{"compound": "Ru", "space_group": "P63/mmc", "system": "interstitial-substitutional O-S pair (S on the Ru site), supercell, N_sites = 96", "method": "r2SCAN", "remark": "not checked against measurements; the interaction reaches far, so further shells and periodic images may matter; only an order of magnitude, with no vibrational entropy", "log10 of the equilibrium association constant K = [XY]/([X][Y]) in dilute solution at 100 °C (pair and free-solute concentrations per host atom)": 17.0, "log10 of the equilibrium association constant K = [XY]/([X][Y]) in dilute solution at 400 °C (pair and free-solute concentrations per host atom)": 9.5}